Computed values

aqueous conversion of [Ti(H2O)7]⁴⁺ (capped trigonal prismatic, singlet) to [Ti(H2O)8]⁴⁺ (square antiprismatic, singlet), water gained or lost referenced to the liquid by ωB97M-V/SMD//B3LYP-D4 with no outer waters (remark: not checked against measurements) => standard-state Gibbs free energy change (25 °C) 6.8 kJ mol⁻¹
aqueous conversion of [Sn(H3SiO4)(H2O)4]⁺ (roughly square pyramidal, singlet, ligand bound by 1 O, protonated at O ×3) to [Sn(H3SiO4)(H2O)3]⁺ (seesaw, singlet, ligand bound by 1 O, protonated at O ×3), balanced by liquid water; ligand, in any protonation state: silicate by ωB97M-V/SMD//B3LYP-D4 with no outer waters (remark: not checked against measurements) => standard-state Gibbs free energy change (25 °C) -11.9 kJ mol⁻¹
aqueous conversion of [Nb(O2)3(H2O)]⁻ (roughly capped octahedral, singlet, ligand bound by 6 O) to [Nb(O2)3(H2O)2]⁻ (dodecahedral, singlet, ligand bound by 6 O), balanced by liquid water; ligand, in any protonation state: peroxide by PBE0-D3(BJ)/SMD//B3LYP-D4 with no outer waters (remark: not checked against measurements) => standard-state Gibbs free energy change (25 °C) 15.0 kJ mol⁻¹
the aqueous conversion of [Ca(SO4)(H2O)5] (distorted pentagonal bipyramidal, singlet, ligand bound by 2 sulfuryl O) to [Ca(SO4)(H2O)7] (square antiprismatic, singlet, ligand bound by 1 sulfuryl O), balanced by liquid water; ligand, in any protonation state: sulfate by ωB97M-V/SMD//B3LYP-D4 with no outer waters (remark: not checked against measurements) => standard-state Gibbs free energy change (25 °C) 12.7 kJ mol⁻¹
aqueous conversion of [AgCl(H2O)2] (distorted T-shaped, singlet) to [AgCl(H2O)] (linear, singlet), water gained or lost referenced to the liquid by LC-ωPBE-D3(BJ)/SMD//B3LYP-D4 with no outer waters (remark: not checked against measurements) => standard-state Gibbs free energy change (25 °C) -6.4 kJ mol⁻¹
aqueous conversion of [Cr(C2H8N2)(H2O)4]³⁺ (octahedral, quartet, ligand bound by 2 amine N) to [Cr(C2H9N2)(OH)(H2O)4]³⁺ (octahedral, quartet, ligand bound by 1 amine N, protonated at amine N), balanced by liquid water; ligand, in any protonation state: ethylenediamine by PBE0-D3(BJ)/SMD//B3LYP-D4 with no outer waters (remark: not checked against measurements) => standard-state Gibbs free energy change (25 °C) 2.9 kJ mol⁻¹
aqueous conversion of [BiCl2(OH)(H2O)2] (distorted square pyramidal, singlet) to [BiCl2(OH)(H2O)] (seesaw, singlet), water gained or lost referenced to the liquid by r2SCAN-D4/SMD//B3LYP-D4 with no outer waters (remark: not checked against measurements) => standard-state Gibbs free energy change (25 °C) -2.8 kJ mol⁻¹
aqueous conversion of [WO2(C2H4NO2)(OH)2]⁻ (distorted octahedral, singlet, ligand bound by 1 amine N and 1 carboxyl O) to [WO3(C2H4NO2)]⁻ (trigonal bipyramidal, singlet, ligand bound by 1 amine N and 1 carboxyl O), balanced by liquid water; ligand, in any protonation state: glycinate by LC-ωPBE-D3(BJ)/SMD//B3LYP-D4 with no outer waters (remark: not checked against measurements) => standard-state Gibbs free energy change (25 °C) 18.8 kJ mol⁻¹
aqueous conversion of [Sn(C2H4NO2)(H2O)2]⁺ (distorted seesaw, singlet, ligand bound by 1 amine N and 1 carboxyl O) to [Sn(C2H5NO2)(OH)(H2O)]⁺ (trigonal pyramidal, singlet, ligand bound by 1 carboxyl O, protonated at amine N), balanced by liquid water; ligand, in any protonation state: glycinate by PBE0-D3(BJ)/SMD//B3LYP-D4 with no outer waters (remark: not checked against measurements) => standard-state Gibbs free energy change (25 °C) 0.7 kJ mol⁻¹
aqueous conversion of [Co(NH3)3(OH)]⁺ (tetrahedral, quartet) to [Co(NH3)3(OH)(H2O)]⁺ (square pyramidal, doublet), water gained or lost referenced to the liquid by PBE0-D3(BJ)/SMD//B3LYP-D4 with no outer waters (remark: not checked against measurements) => standard-state Gibbs free energy change (25 °C) 73.9 kJ mol⁻¹
aqueous conversion of [Co(C3H4N2)(H2O)5]²⁺ (octahedral, quartet, ligand bound by 1 ring N, protonated at ring N) to [Co(C3H4N2)(H2O)4]²⁺ (trigonal bipyramidal, quartet, ligand bound by 1 ring N, protonated at ring N), balanced by liquid water; ligand, in any protonation state: pyrazole by ωB97M-V/SMD//B3LYP-D4 with no outer waters (remark: not checked against measurements) => standard-state Gibbs free energy change (25 °C) 26.8 kJ mol⁻¹
aqueous conversion of [MoO2(H3SiO4)2(H2O)2] (distorted octahedral, singlet, ligand bound by 2 O, protonated at O ×6) to [MoO2(H3SiO4)2(H2O)] (trigonal bipyramidal, singlet, ligand bound by 2 O, protonated at O ×6), balanced by liquid water; ligand, in any protonation state: silicate by ωB97M-V/SMD//B3LYP-D4 with no outer waters (remark: not checked against measurements) => standard-state Gibbs free energy change (25 °C) 0.1 kJ mol⁻¹
conversion of singlet octahedral [AlF₂(OH)(H₂O)₃] to singlet trigonal bipyramidal [AlF₂(OH)(H₂O)₂] in aqueous solution, water gained or lost referenced to the liquid by ωB97M-V/SMD//B3LYP-D4 with 12 explicit outer waters and a learned potential's vibrations (remark: not checked against measurements; unsure by about 10 kJ/mol) => standard-state Gibbs free energy change (25 °C) 8.0 kJ mol⁻¹
aqueous conversion of [In(H3SiO4)(OH)(H2O)4]⁺ (octahedral, singlet, ligand bound by 1 O, protonated at O ×3) to [In(H3SiO4)(OH)(H2O)3]⁺ (square pyramidal, singlet, ligand bound by 1 O, protonated at O ×3), balanced by liquid water; ligand, in any protonation state: silicate by PBE0-D3(BJ)/SMD//B3LYP-D4 with no outer waters (remark: not checked against measurements) => standard-state Gibbs free energy change (25 °C) 14.9 kJ mol⁻¹
aqueous conversion of [MoO2(C6H5O2)2] (octahedral, singlet, ligand bound by 2 phenolic O and 2 phenolic OH, protonated at coordinated phenolic O ×2) to [MoO2(C6H5O2)(C6H6O2)(OH)] (octahedral, singlet, ligand bound by 1 phenolic O and 2 phenolic OH, protonated at coordinated phenolic O ×2 and phenolic O), balanced by liquid water; ligand, in any protonation state: catecholate by ωB97M-V/SMD//B3LYP-D4 with 12 explicit outer waters and a learned potential's vibrations (remark: not checked against measurements; unsure by about 10 kJ/mol) => standard-state Gibbs free energy change (25 °C) 23.0 kJ mol⁻¹
aqueous conversion of [Zn(P2O7)(H2O)4]²⁻ (octahedral, singlet, ligand bound by 2 phosphoryl O) to [Zn(P2O7)(H2O)5]²⁻ (octahedral, singlet, ligand bound by 1 phosphoryl O), balanced by liquid water; ligand, in any protonation state: pyrophosphate by ωB97M-V/SMD//B3LYP-D4 with no outer waters (remark: not checked against measurements) => standard-state Gibbs free energy change (25 °C) 28.9 kJ mol⁻¹
aqueous conversion of [TaO(C6H4O2)(OH)2(H2O)]⁻ (octahedral, singlet, ligand bound by 2 phenolic O) to [Ta(C6H4O2)(OH)4]⁻ (octahedral, singlet, ligand bound by 2 phenolic O), balanced by liquid water; ligand, in any protonation state: catecholate by ωB97M-V/SMD//B3LYP-D4 with 12 explicit outer waters and a learned potential's vibrations (remark: not checked against measurements; unsure by about 10 kJ/mol) => standard-state Gibbs free energy change (25 °C) 5.0 kJ mol⁻¹
the aqueous conversion of [Ti(HPO4)(OH)3(H2O)2]⁻ (distorted octahedral, singlet, ligand bound by 1 phosphoryl O, protonated at phosphoryl O) to [Ti(HPO4)(OH)3]⁻ (trigonal bipyramidal, singlet, ligand bound by 2 phosphoryl O, protonated at phosphoryl O), balanced by liquid water; ligand, in any protonation state: phosphate by ωB97M-V/SMD//B3LYP-D4 with no outer waters (remark: not checked against measurements) => standard-state Gibbs free energy change (25 °C) -11.8 kJ mol⁻¹
aqueous conversion of [Cu(C5H7O2)(OH)]⁻ (T-shaped, singlet, ligand bound by 2 carbonyl O) to [Cu(C5H7O2)(OH)]⁻ (linear, singlet, ligand bound by 1 C), ligand, in any protonation state: acetylacetonate by ωB97M-V/SMD//B3LYP-D4 with 12 explicit outer waters and a learned potential's vibrations (remark: not checked against measurements; unsure by about 10 kJ/mol) => standard-state Gibbs free energy change (25 °C) 20.0 kJ mol⁻¹
aqueous conversion of [MoO2(C3H3O4)2(H2O)] (distorted octahedral, singlet, ligand bound by 3 carboxyl O, protonated at carboxyl O ×2) to [MoO2(C3H3O4)(C3H4O4)(OH)] (octahedral, singlet, ligand bound by 3 carboxyl O, protonated at carboxyl O ×3), balanced by liquid water; ligand, in any protonation state: malonate by LC-ωPBE-D3(BJ)/SMD//B3LYP-D4 with no outer waters (remark: not checked against measurements) => standard-state Gibbs free energy change (25 °C) -4.2 kJ mol⁻¹
the aqueous conversion of [Zn(C2H7NO)2(H2O)2]²⁺ (octahedral, singlet, ligand bound by 2 alcohol OH and 2 amine N, protonated at coordinated alcohol O ×2) to [Zn(C2H7NO)2(H2O)]²⁺ (trigonal bipyramidal, singlet, ligand bound by 2 alcohol OH and 2 amine N, protonated at coordinated alcohol O ×2), balanced by liquid water; ligand, in any protonation state: ethanolamine by r2SCAN-D4/SMD//B3LYP-D4 with no outer waters (remark: not checked against measurements) => standard-state Gibbs free energy change (25 °C) 4.4 kJ mol⁻¹
the aqueous conversion of [Hf(C2H3O2)(OH)5]²⁻ (distorted pentagonal bipyramidal, singlet, ligand bound by 2 carboxyl O) to [Hf(C2H3O2)(OH)5(H2O)]²⁻ (pentagonal bipyramidal, singlet, ligand bound by 1 carboxyl O), balanced by liquid water; ligand, in any protonation state: acetate by PBE0-D3(BJ)/SMD//B3LYP-D4 with no outer waters (remark: not checked against measurements) => standard-state Gibbs free energy change (25 °C) 24.1 kJ mol⁻¹
the aqueous conversion of [Fe(C2H6NO)(H2O)4]²⁺ (octahedral, sextet, ligand bound by 1 alcohol O and 1 amine N) to [Fe(C2H7NO)(OH)(H2O)4]²⁺ (octahedral, sextet, ligand bound by 1 alcohol O, protonated at amine N), balanced by liquid water; ligand, in any protonation state: ethanolamine by ωB97M-V/SMD//B3LYP-D4 with 12 explicit outer waters and a learned potential's vibrations (remark: not checked against measurements; unsure by about 10 kJ/mol) => standard-state Gibbs free energy change (25 °C) 4.0 kJ mol⁻¹
aqueous conversion of [Ni(C7H5O2)(H2O)5]⁺ (octahedral, triplet, ligand bound by 1 carboxyl O) to [Ni(C7H5O2)(H2O)4]⁺ (octahedral, triplet, ligand bound by 2 carboxyl O), balanced by liquid water; ligand, in any protonation state: benzoate by ωB97M-V/SMD//B3LYP-D4 with no outer waters (remark: not checked against measurements) => standard-state Gibbs free energy change (25 °C) 4.7 kJ mol⁻¹
aqueous conversion of [FeCl(H2O)5]⁺ (octahedral, quintet) to [FeCl(H2O)4]⁺ (trigonal bipyramidal, quintet), water gained or lost referenced to the liquid by LC-ωPBE-D3(BJ)/SMD//B3LYP-D4 with no outer waters (remark: not checked against measurements) => standard-state Gibbs free energy change (25 °C) 5.2 kJ mol⁻¹
aqueous conversion of [Mn(C3H2O4)(H2O)4] (octahedral, sextet, ligand bound by 2 carboxyl O) to [Mn(C3H2O4)(H2O)3] (trigonal bipyramidal, sextet, ligand bound by 2 carboxyl O), balanced by liquid water; ligand, in any protonation state: malonate by r2SCAN-D4/SMD//B3LYP-D4 with no outer waters (remark: not checked against measurements) => standard-state Gibbs free energy change (25 °C) 8.0 kJ mol⁻¹
aqueous conversion of [Ni(CO3)(H2O)4] (octahedral, triplet, ligand bound by 2 O) to [Ni(CO3)(H2O)5] (octahedral, triplet, ligand bound by 1 O), balanced by liquid water; ligand, in any protonation state: carbonate by ωB97M-V/SMD//B3LYP-D4 with 12 explicit outer waters and a learned potential's vibrations (remark: not checked against measurements; unsure by about 10 kJ/mol) => standard-state Gibbs free energy change (25 °C) 8.0 kJ mol⁻¹
aqueous conversion of [Ni(OH)2(H2O)4]⁺ (octahedral, doublet) to [NiO(H2O)5]⁺ (octahedral, quartet), water gained or lost referenced to the liquid by LC-ωPBE-D3(BJ)/SMD//B3LYP-D4 with no outer waters (remark: not checked against measurements) => standard-state Gibbs free energy change (25 °C) -3.1 kJ mol⁻¹
aqueous conversion of [In(C2H3N3)2(H2O)4]³⁺ (octahedral, singlet, ligand bound by 2 ring N, protonated at ring N ×2) to [In(C2H3N3)2(H2O)5]³⁺ (pentagonal bipyramidal, singlet, ligand bound by 2 ring N, protonated at ring N ×2), balanced by liquid water; ligand, in any protonation state: 1,2,4-triazole by ωB97M-V/SMD//B3LYP-D4 with no outer waters (remark: not checked against measurements) => standard-state Gibbs free energy change (25 °C) -0.8 kJ mol⁻¹
the aqueous conversion of [NbOF3(H2O)2] (distorted octahedral, singlet) to [NbOF3(H2O)] (square pyramidal, singlet), balanced by liquid water by PBE0-D3(BJ)/SMD//B3LYP-D4 with no outer waters (remark: not checked against measurements) => standard-state Gibbs free energy change (25 °C) 13.7 kJ mol⁻¹
aqueous conversion of [MoO2(C6H5O)(OH)(H2O)2] (distorted octahedral, singlet, ligand bound by 1 phenolic O) to [MoO2(C6H6O)(OH)2] (trigonal bipyramidal, singlet, ligand bound by 1 phenolic OH), balanced by liquid water; ligand, in any protonation state: phenolate by LC-ωPBE-D3(BJ)/SMD//B3LYP-D4 with no outer waters (remark: not checked against measurements) => standard-state Gibbs free energy change (25 °C) 1.1 kJ mol⁻¹
aqueous conversion of [TiO(H3SiO4)(OH)2]⁻ (tetrahedral, singlet, ligand bound by 1 O, protonated at O ×3) to [Ti(H3SiO4)(OH)4(H2O)]⁻ (octahedral, singlet, ligand bound by 1 O, protonated at O ×3), balanced by liquid water; ligand, in any protonation state: silicate by LC-ωPBE-D3(BJ)/SMD//B3LYP-D4 with no outer waters (remark: not checked against measurements) => standard-state Gibbs free energy change (25 °C) 39.1 kJ mol⁻¹